First-principles data

| Crystal | System | Method | Result |
|---|---|---|---|
| Al2H8Mg | freestanding sheet, +1% biaxial strain in its plane | r2SCAN meta-GGA | vertical distance between the top and bottom atoms 6.683 Å; shortest center-to-vertex distance in the Al coordination polyhedron 1.574 Å; distance from aluminum to the furthest atom in its first coordination sphere 1.626 Å |
| CaH2O2 | freestanding sheet, -1.5% biaxial strain in its plane | DFT (PBE) | vertical distance between the top and bottom atoms 4.256 Å; shortest center-to-vertex distance in the Ca coordination polyhedron 2.368 Å; distance from calcium to the furthest atom in its first coordination sphere 2.368 Å |